Computed values

formula  symmetry  method  remark  ω$_{max}$(Γ) [cm-1]
Sm3CuSnS7  P63  r2SCAN  without LO-TO splitting  384
La3WO6(BO3)  P63  r2SCAN  without LO-TO splitting  1286